CInZr2 MAX phase (space group P63/mmc, no. 194); DFT (PBE); volume 18.5 Å³/atom